We ran AFQMC on the volume (with the RPA's size correction and r²SCAN's curve) on CaBa2TeO6 in No. 225 and found that its volume from auxiliary-field quantum Monte Carlo is 14.73 A^3/atom and its bulk modulus K calculated with AFQMC is 116 GPa.
We ran r²SCANh on Ag2WS4 (silver tungsten sulfide) in No. 121 and found that its net magnetic moment μ is 0.00 μB per atom.
We ran HSE06 on Li2MgRuH6 (lithium magnesium ruthenium hydride) in No. 162 and found that its theoretical Eg is 3.77 eV.
When Li2CoInO4 (lithium cobalt indium oxide) in No. 91 is calculated with r²SCAN+U, the theoretical minimum direct energy gap is 2.35 eV.
When Ca2SiS4 in No. 227 is calculated with r2SCAN, the mass density is 2.50 g/cm^3, the energy relative to competing phases is 195 meV/atom and the atomisation energy per atom is 4.53 eV/atom.
When VF2 (vanadium fluoride) in No. 60 is calculated with a study of an altermagnet's splitting in HSE06 (with r²SCAN+U's k-mesh correction) (remark: from a coarse k-mesh), the mean AM spin splitting at the HSE06 level is 0.006 eV.
When K3LuBr6 (potassium lutetium bromide) in No. 15 is calculated with HSE06, the theoretical minimum direct energy gap is 5.50 eV.
When YCuTe2 in P3m1 is calculated with PBE, the net magnetic moment μ is 0.00 μB per atom.